DFT results

1. rhombohedral LaGaO<sub>3</sub> [No. 167], Nd-for-La substitution (Nd<sub>La</sub>), doped with 12.5% neodymium: r2SCAN meta-GGA net spin moment of the cell 3 μB, largest spin moment on one atom 2.920 μB